Computed values

crystal  space group  theory  result
hexagonal AuAgCo₂  P-6m2  DFT-PBEsol  net magnetic moment μ 0.91 μB per atom
monoclinic HfSrSb₆  Cm  RPBE  mean density of states in a window of roughly ±0.2 eV centred on E_F 0.476 states/eV per atom
trigonal Ga₄K₄SSe₇  P3m1  r²SCAN+D3(BJ)  atomic volume 29.4 Å^3/atom
tetragonal MoW₂Ge₃Si₃  I4mm  PET-MAD-S 1.6 (machine-learned potential)  bulk elastic modulus 183 GPa